DFT results

formula & system & method & Ir-O distance (bond that the reaction breaks) [Å] & Ir-O Mayer bond order (bond that the reaction breaks) & Ti-Cl distance (bond that the reaction breaks) [Å] & Ti-Cl Mayer bond order (bond that the reaction breaks) & Ir-Cl distance (bond that the reaction forms) [Å] & Ir-Cl Mayer bond order (bond that the reaction forms) \\
\hline
an intermediate of the gas-phase ligand exchange Ir(acac)(CO)2 + TiCl4 → IrCl(CO)2 + Ti(acac)Cl3 & singlet, with both the old and the new bonds; acac: acetylacetonate & ωB97X-D3(BJ) & 2.12 & 0.23 & 2.46 & 0.65 & 2.38 & 0.48 \\
product complex of the gas-phase ligand exchange Ir(acac)(cod) + TiCl4 → Ir(cod)Cl + Ti(acac)Cl3 & singlet; acac: acetylacetonate, cod: 1,5-cyclooctadiene & ωB97X-D3(BJ) & 3.14 & 0.00 & 2.52 & 0.60 & 2.39 & 0.47 \\